First-principles data

crystal & symmetry & theory & result \\
\hline
Al2CTe & I-42d & r2SCAN & Al c-axis RMS displacement at 298 K 0.079 angstrom; u$_{rms}$,⊥c(Al, 298 K) 0.078 angstrom; C c-axis RMS displacement at 298 K 0.072 angstrom; u$_{rms}$,⊥c(C, 298 K) 0.075 angstrom; Te c-axis RMS displacement at 298 K 0.079 angstrom; u$_{rms}$,⊥c(Te, 298 K) 0.072 angstrom \\
CeB2C & R-3m & r2SCAN & Ce c-axis RMS displacement at 298 K 0.057 angstrom; u$_{rms}$,⊥c(Ce, 298 K) 0.061 angstrom; B c-axis RMS displacement at 298 K 0.083 angstrom; u$_{rms}$,⊥c(B, 298 K) 0.061 angstrom; C c-axis RMS displacement at 298 K 0.075 angstrom; u$_{rms}$,⊥c(C, 298 K) 0.065 angstrom \\
trigonal Ac$_{4}$O$_{2}$S$_{3}$F$_{2}$ & P$\bar{3}$m1 & r2SCAN & F c-axis RMS displacement at 298 K 0.136 angstrom; u$_{rms}$,⊥c(F, 298 K) 0.082 angstrom \\
tetragonal LiGa(SeO$_{3}$)$_{2}$ & I$\bar{4}$2d & r2SCAN & O c-axis RMS displacement at 298 K 0.097 angstrom; u$_{rms}$,⊥c(O, 298 K) 0.109 angstrom \\
AgCu2TaS4 & P-42m & r2SCAN & S c-axis RMS displacement at 298 K 0.114 angstrom; u$_{rms}$,⊥c(S, 298 K) 0.107 angstrom \\
Na2Ba2UO2S4 & P-1 & r2SCAN & u$_{rms}$(S) along a at 298 K 0.140 angstrom; square root of the b-axis mean-square displacement of S at 298 K 0.117 angstrom; S c-axis RMS displacement at 298 K 0.116 angstrom \\
monoclinic Rb$_{2}$(H$_{3}$PO$_{4}$)(SeO$_{4}$) & Pc & r2SCAN & u$_{rms}$(P) along a at 298 K 0.146 angstrom; square root of the b-axis mean-square displacement of P at 298 K 0.128 angstrom; P c-axis RMS displacement at 298 K 0.141 angstrom; u$_{rms}$(Se) along a at 298 K 0.137 angstrom; square root of the b-axis mean-square displacement of Se at 298 K 0.120 angstrom; Se c-axis RMS displacement at 298 K 0.136 angstrom \\
orthorhombic LiY$_{2}$Ti$_{2}$O$_{5}$S$_{2}$ & Immm & r2SCAN & u$_{rms}$(Li) along a at 298 K 0.222 angstrom; square root of the b-axis mean-square displacement of Li at 298 K 0.086 angstrom; Li c-axis RMS displacement at 298 K 0.104 angstrom; u$_{rms}$(Y) along a at 298 K 0.069 angstrom; square root of the b-axis mean-square displacement of Y at 298 K 0.067 angstrom; Y c-axis RMS displacement at 298 K 0.081 angstrom \\
D-type Er$_{2}$Si$_{2}$O$_{7}$ & - & r2SCAN & u$_{rms}$(Er) along a at 298 K 0.075 angstrom; square root of the b-axis mean-square displacement of Er at 298 K 0.061 angstrom; Er c-axis RMS displacement at 298 K 0.064 angstrom; u$_{rms}$(Si) along a at 298 K 0.060 angstrom; square root of the b-axis mean-square displacement of Si at 298 K 0.062 angstrom; Si c-axis RMS displacement at 298 K 0.065 angstrom \\
CaLu2O4 & Pnma & r2SCAN & u$_{rms}$(O) along a at 298 K 0.088 angstrom; square root of the b-axis mean-square displacement of O at 298 K 0.074 angstrom; O c-axis RMS displacement at 298 K 0.080 angstrom \\
monoclinic Sr$_{2}$CoRuO$_{6}$ & C2/m & r²SCAN+U & u$_{rms}$(Ru) along a at 298 K 0.052 angstrom; square root of the b-axis mean-square displacement of Ru at 298 K 0.056 angstrom; Ru c-axis RMS displacement at 298 K 0.052 angstrom; u$_{rms}$(O) along a at 298 K 0.090 angstrom; square root of the b-axis mean-square displacement of O at 298 K 0.096 angstrom; O c-axis RMS displacement at 298 K 0.088 angstrom \\
rhombohedral MgMn(CO$_{3}$)$_{2}$ & R$\bar{3}$ & r²SCAN+U & O c-axis RMS displacement at 298 K 0.098 angstrom; u$_{rms}$,⊥c(O, 298 K) 0.079 angstrom \\
tetragonal CaMg$_{6}$ZnO$_{8}$ & P4/mmm & r2SCAN & Ca c-axis RMS displacement at 298 K 0.062 angstrom; u$_{rms}$,⊥c(Ca, 298 K) 0.054 angstrom; Mg c-axis RMS displacement at 298 K 0.067 angstrom; u$_{rms}$,⊥c(Mg, 298 K) 0.071 angstrom; Zn c-axis RMS displacement at 298 K 0.057 angstrom; u$_{rms}$,⊥c(Zn, 298 K) 0.074 angstrom \\
orthorhombic Ba$_{2}$BiF$_{8}$ & Imm2 & r2SCAN & u$_{rms}$(Ba) along a at 298 K 0.096 angstrom; square root of the b-axis mean-square displacement of Ba at 298 K 0.108 angstrom; Ba c-axis RMS displacement at 298 K 0.099 angstrom; u$_{rms}$(Bi) along a at 298 K 0.083 angstrom; square root of the b-axis mean-square displacement of Bi at 298 K 0.104 angstrom; Bi c-axis RMS displacement at 298 K 0.159 angstrom \\
monoclinic AuSe$_{2}$O$_{5}$ & C2/c & r²SCAN+rVV10 & u$_{rms}$(Au) along a at 298 K 0.112 angstrom; square root of the b-axis mean-square displacement of Au at 298 K 0.104 angstrom; Au c-axis RMS displacement at 298 K 0.120 angstrom; u$_{rms}$(Se) along a at 298 K 0.108 angstrom; square root of the b-axis mean-square displacement of Se at 298 K 0.101 angstrom; Se c-axis RMS displacement at 298 K 0.112 angstrom \\
hexagonal YPdIn & P$\bar{6}$2m & r2SCAN & Y c-axis RMS displacement at 298 K 0.087 angstrom; u$_{rms}$,⊥c(Y, 298 K) 0.096 angstrom; Pd c-axis RMS displacement at 298 K 0.101 angstrom; u$_{rms}$,⊥c(Pd, 298 K) 0.094 angstrom; In c-axis RMS displacement at 298 K 0.102 angstrom; u$_{rms}$,⊥c(In, 298 K) 0.090 angstrom \\
orthorhombic ordered BaHf$_{0.75}$Ti$_{0.25}$O$_{3}$ & Amm2 & r2SCAN & u$_{rms}$(Ba) along a at 298 K 0.077 angstrom; square root of the b-axis mean-square displacement of Ba at 298 K 0.079 angstrom; Ba c-axis RMS displacement at 298 K 0.079 angstrom; u$_{rms}$(Hf) along a at 298 K 0.054 angstrom; square root of the b-axis mean-square displacement of Hf at 298 K 0.051 angstrom; Hf c-axis RMS displacement at 298 K 0.052 angstrom \\
Mo2CoB2 & Immm & r2SCAN & u$_{rms}$(B) along a at 298 K 0.059 angstrom; square root of the b-axis mean-square displacement of B at 298 K 0.066 angstrom; B c-axis RMS displacement at 298 K 0.068 angstrom \\
CaCd2P2 & P-3m1 & r2SCAN & Ca c-axis RMS displacement at 298 K 0.102 angstrom; u$_{rms}$,⊥c(Ca, 298 K) 0.103 angstrom; Cd c-axis RMS displacement at 298 K 0.114 angstrom; u$_{rms}$,⊥c(Cd, 298 K) 0.101 angstrom; P c-axis RMS displacement at 298 K 0.097 angstrom; u$_{rms}$,⊥c(P, 298 K) 0.087 angstrom \\
tetragonal Al$_{2}$SbTe$_{4}$ & P4/nnc & r²SCAN+rVV10 & Al c-axis RMS displacement at 298 K 0.100 angstrom; u$_{rms}$,⊥c(Al, 298 K) 0.128 angstrom; Sb c-axis RMS displacement at 298 K 0.119 angstrom; u$_{rms}$,⊥c(Sb, 298 K) 0.131 angstrom; Te c-axis RMS displacement at 298 K 0.113 angstrom; u$_{rms}$,⊥c(Te, 298 K) 0.122 angstrom \\
tetragonal RbO$_{2}$H$_{2}$F & P$\bar{4}$2$_{1}$m & r2SCAN & F c-axis RMS displacement at 298 K 0.169 angstrom; u$_{rms}$,⊥c(F, 298 K) 0.185 angstrom \\
monoclinic Mg$_{5}$NiO$_{6}$ & C2/m & r²SCAN+U & u$_{rms}$(Mg) along a at 298 K 0.063 angstrom; square root of the b-axis mean-square displacement of Mg at 298 K 0.063 angstrom; Mg c-axis RMS displacement at 298 K 0.063 angstrom; u$_{rms}$(Ni) along a at 298 K 0.058 angstrom; square root of the b-axis mean-square displacement of Ni at 298 K 0.058 angstrom; Ni c-axis RMS displacement at 298 K 0.058 angstrom \\
rhombohedral Sc$_{3}$InS$_{6}$ & R3 & r2SCAN & Sc c-axis RMS displacement at 298 K 0.091 angstrom; u$_{rms}$,⊥c(Sc, 298 K) 0.090 angstrom; In c-axis RMS displacement at 298 K 0.104 angstrom; u$_{rms}$,⊥c(In, 298 K) 0.096 angstrom; S c-axis RMS displacement at 298 K 0.097 angstrom; u$_{rms}$,⊥c(S, 298 K) 0.091 angstrom \\
rhombohedral Mg$_{2}$InSbO$_{6}$ & R3 & r2SCAN & Mg c-axis RMS displacement at 298 K 0.075 angstrom; u$_{rms}$,⊥c(Mg, 298 K) 0.069 angstrom; In c-axis RMS displacement at 298 K 0.064 angstrom; u$_{rms}$,⊥c(In, 298 K) 0.060 angstrom; Sb c-axis RMS displacement at 298 K 0.053 angstrom; u$_{rms}$,⊥c(Sb, 298 K) 0.051 angstrom \\
rhombohedral CaSc(BO$_{3}$)$_{2}$ & R$\bar{3}$ & r2SCAN & O c-axis RMS displacement at 298 K 0.115 angstrom; u$_{rms}$,⊥c(O, 298 K) 0.098 angstrom \\
MnInMoF6 & P-31c & r²SCAN+U & Mn c-axis RMS displacement at 298 K 0.196 angstrom; u$_{rms}$,⊥c(Mn, 298 K) 0.127 angstrom; In c-axis RMS displacement at 298 K 0.181 angstrom; u$_{rms}$,⊥c(In, 298 K) 0.180 angstrom; Mo c-axis RMS displacement at 298 K 0.170 angstrom; u$_{rms}$,⊥c(Mo, 298 K) 0.122 angstrom \\
ZnFeRhO4 & Imma & r²SCAN+U & u$_{rms}$(Rh) along a at 298 K 0.055 angstrom; square root of the b-axis mean-square displacement of Rh at 298 K 0.052 angstrom; Rh c-axis RMS displacement at 298 K 0.057 angstrom; u$_{rms}$(O) along a at 298 K 0.071 angstrom; square root of the b-axis mean-square displacement of O at 298 K 0.070 angstrom; O c-axis RMS displacement at 298 K 0.072 angstrom \\
trigonal BiCrTeO$_{6}$ & P$\bar{3}$1c & r²SCAN+U & O c-axis RMS displacement at 298 K 0.087 angstrom; u$_{rms}$,⊥c(O, 298 K) 0.079 angstrom \\
hexagonal TlScS$_{2}$ & P6$_{3}$/mmc & r2SCAN & Tl c-axis RMS displacement at 298 K 0.209 angstrom; u$_{rms}$,⊥c(Tl, 298 K) 0.134 angstrom; Sc c-axis RMS displacement at 298 K 0.098 angstrom; u$_{rms}$,⊥c(Sc, 298 K) 0.087 angstrom; S c-axis RMS displacement at 298 K 0.094 angstrom; u$_{rms}$,⊥c(S, 298 K) 0.091 angstrom \\
r-BN & R3m & r²SCAN+rVV10 & B c-axis RMS displacement at 298 K 0.116 angstrom; u$_{rms}$,⊥c(B, 298 K) 0.051 angstrom; N c-axis RMS displacement at 298 K 0.127 angstrom; u$_{rms}$,⊥c(N, 298 K) 0.049 angstrom \\
tetragonal CoCrSbO$_{6}$ & P4$_{2}$nm & r²SCAN+U & O c-axis RMS displacement at 298 K 0.060 angstrom; u$_{rms}$,⊥c(O, 298 K) 0.071 angstrom \\
trigonal MgNi$_{2}$O$_{3}$ & P$\bar{3}$m1 & r²SCAN+U & Mg c-axis RMS displacement at 298 K 0.066 angstrom; u$_{rms}$,⊥c(Mg, 298 K) 0.062 angstrom; Ni c-axis RMS displacement at 298 K 0.059 angstrom; u$_{rms}$,⊥c(Ni, 298 K) 0.059 angstrom; O c-axis RMS displacement at 298 K 0.066 angstrom; u$_{rms}$,⊥c(O, 298 K) 0.065 angstrom \\